First-principles data

When trigonal Au₂CaGe₂Y (#164) is calculated with PET-OMat-S (machine-learned potential), the K_0 is 67 GPa.
We ran DFT-PBEsol on rhombohedral LuNaPo₂ (#166) ([112̄0] axis strained uniaxially by +2.4%) (remark: without LO-TO splitting) and found that its highest optical phonon frequency at Γ is 146 cm^-1.
We ran DFT-PBEsol on trigonal Cs₂F₆Pb (#164) and found that its volume per atom is 19.8 Å³ per atom.
We ran M05-2X on stannite copper zinc germanium sulfide and found that its calculated lowest direct bandgap is 4.462 eV. Measurements on it find a band gap of 2.25 eV (stannite, 300 K, direct).